Computed values

| Compound | Case | Method | Remark | Enthalpy relative to the P3121 structure [meV/atom] |
|---|---|---|---|---|
| gray selenium (Se) | P = 1.5 GPa | B3LYP | doubtful: it includes the strain energy of another functional's geometry | -0.220 |